Simulation summary

Compound & Space group & Method & Result \\
\hline
In$_3$AlP$_3$Sb & Pm, No. 6 & PET-OMAD-S (machine-learned potential) & arithmetic mean of the Voigt and Reuss shear moduli 26.66 GPa; Young's modulus (Voigt–Reuss–Hill average) 69.59 GPa; Poisson's ratio ν$_H$ in the Hill approximation 0.305; empirical Vickers hardness estimate 4.025 GPa; longitudinal sound speed in the polycrystalline material 4.519 km s⁻¹; aggregate shear-wave velocity V$_S$ 2.392 km s⁻¹ \\
BaPbF$_6$ & R$\bar{3}$, No. 148 & GGA-PBEsol & arithmetic mean of the Voigt and Reuss shear moduli 22.37 GPa; Young's modulus (Voigt–Reuss–Hill average) 55.65 GPa; elastic tensor component C$_{11}$ 69.39 GPa; elastic tensor component C$_{12}$ 18.65 GPa; elastic tensor component C$_{13}$ 12.06 GPa \\
ZrCu$_2$Si & P6$_3$/mmc, No. 194 & MACE-MPA-0 (machine-learned potential) & arithmetic mean of the Voigt and Reuss shear moduli 62.33 GPa; Young's modulus (Voigt–Reuss–Hill average) 165.1 GPa; elastic tensor component C$_{11}$ 241.2 GPa; elastic tensor component C$_{12}$ 145.9 GPa; elastic tensor component C$_{13}$ 99.04 GPa; elastic tensor component C$_{33}$ 245.7 GPa \\
Co$_5$Pt$_4$Ni & Pmmm, No. 47 & EAM (force field) & arithmetic mean of the Voigt and Reuss shear moduli 59.85 GPa; Young's modulus (Voigt–Reuss–Hill average) 164.1 GPa; Poisson's ratio ν$_H$ in the Hill approximation 0.371; longitudinal sound speed in the polycrystalline material 4.396 km s⁻¹; aggregate shear-wave velocity V$_S$ 1.991 km s⁻¹; Debye temperature Θ$_D$ from the average sound velocity 288.2 K \\
WZrSTe$_3$ & P3m1, No. 156 & r2SCAN+rVV10 & arithmetic mean of the Voigt and Reuss shear moduli 21.91 GPa; Young's modulus (Voigt–Reuss–Hill average) 54.07 GPa; elastic tensor component C$_{11}$ 91.80 GPa; elastic tensor component C$_{12}$ 25.64 GPa; elastic tensor component C$_{13}$ 14.84 GPa; elastic tensor component C$_{33}$ 39.64 GPa \\
ordered Rb$_{2}$Zn$_{0.5}$Cd$_{0.5}$Si$_{0.5}$Sn$_{0.5}$ & Cm & MACE-MPA-0 (machine-learned potential) & arithmetic mean of the Voigt and Reuss shear moduli 4.35 GPa; Young's modulus (Voigt–Reuss–Hill average) 11.66 GPa; Poisson's ratio ν$_H$ in the Hill approximation 0.339; longitudinal sound speed in the polycrystalline material 2.234 km s⁻¹; aggregate shear-wave velocity V$_S$ 1.103 km s⁻¹; Debye temperature Θ$_D$ from the average sound velocity 109.0 K \\
YS$_2$ & C2/m, No. 12 & MACE-MPA-0 (machine-learned potential) & arithmetic mean of the Voigt and Reuss shear moduli 22.93 GPa; Young's modulus (Voigt–Reuss–Hill average) 61.95 GPa; Poisson's ratio ν$_H$ in the Hill approximation 0.351; longitudinal sound speed in the polycrystalline material 5.245 km s⁻¹; aggregate shear-wave velocity V$_S$ 2.514 km s⁻¹; Debye temperature Θ$_D$ from the average sound velocity 294.5 K \\
IrRu$_4$Ag & P3m1, No. 156 & MACE-MPA-0 (machine-learned potential) & arithmetic mean of the Voigt and Reuss shear moduli 121.7 GPa; Young's modulus (Voigt–Reuss–Hill average) 314.8 GPa; elastic tensor component C$_{11}$ 521.1 GPa; elastic tensor component C$_{12}$ 181.7 GPa; elastic tensor component C$_{13}$ 130.9 GPa; elastic tensor component C$_{33}$ 390.4 GPa \\